{"compound": "P on Si's site near the interface of SiO2 on Si0.75Ge0.25(001) strained to Si", "system": "1.1 Å into the amorphous SiO2 from interface 1, at a site bonded to 4 O", "method": "HSE06", "remark": "one site in one model", "net spin moment (charge state -1) [μB]": 0.00, "length of the P atom's shortest bond, to O (charge state -1) [Å]": 1.602, "intrinsic atomic orbital (IAO) charge of the P atom (charge state -1) [e]": 1.32}
{"compound": "cubic ordered Mg0.75Cd0.25Te", "space_group": "P-43m", "system": "Er replacing Cd (ErCd), an ordered alloy", "method": "r²SCAN+rVV10 with HSE06 band edges", "remark": "this method missed its lab check", "highest stable charge [e]": 1, "lowest stable charge [e]": 0.00}
{"compound": "monoclinic ZrO2", "space_group": "P21/c", "system": "Pt on Zr's site, charge +1, spin 1/2, about C1 symmetry, nucleus: O with 3 Zr at 2.03 to 2.18 Å, 3.01 Å from the atom with the most spin", "method": "PBEsol on HSE06 geometries", "isotropic ¹⁷O hyperfine coupling a [MHz]": -1.49, "axial ¹⁷O hyperfine coupling b (A∥ = a + 2b) [MHz]": -3.18, "quadrupole coupling eQVzz/h of ¹⁷O [MHz]": -0.84, "net spin on the atom (in its Voronoi cell) [electrons]": 0.020}
{"compound": "h-boron nitride", "system": "vacancy-Mg pair (VN–MgB), at the measured lattice, charge 0, atom: N with 2 B at 1.37 to 1.40 Å and 1 Mg at 1.90 Å, 1.9 Å from the defect", "method": "HSE06 ΔSCF on r²SCAN geometries", "remark": "such values missed their lab check", "core-level N 1s binding-energy shift (relative to the perfect crystal) [eV]": -2.42}